At the LDA level, Tl3AgAl2F10 in Pmm2 (remark: doubtful: it includes the strain energy of another functional's geometry) shows a ΔE_mix vs. I4mm Tl2AlF5 and I4mm Ag2AlF5 of 14.47 meV per atom.